crystal & symmetry & functional & remark & formation energy [eV per atom] \\
\hline
Ba2LiAg3In4 & P-4m2 & PET-OMat-S (machine-learned potential) & - & -0.3 \\
CrFeV & P4/nmm, tetragonal & TM & doubtful: it includes the strain energy of another functional's geometry & -0.1 \\
AlInSc & P-6m2, hexagonal & N12 & - & -0.4 \\
Al$_3$As$_5$BGa & Imm2, orthorhombic & HSE06 & - & -0.4 \\